| compound | case | theory | remark | work of cleavage in TiSi2, interfacial layer retained at the interface [J/m2] |
|---|---|---|---|---|
| coherent interface of C54 TiSi2(001) with Al-terminated α-Al2O3(0001) | matched at 1:1 surface cells, rotated by 0.1°, Al2O3 strained by 0.4% and -0.2%, with a the shortest axis and c the longest | RPBE | not checked against measurements; an idealized interface; a lower structure may exist; the interface was relaxed in a higher electronic state | 1.93 |
| coincidence interface of C54 TiSi2(001) with Si-terminated 3C-SiC(111) | matched at 3:7 surface cells, rotated by 10.7°, SiC strained by 1.6% and 1%, with a the shortest axis and c the longest | r²SCAN+rVV10 | not checked against measurements; an idealized interface | 3.30 |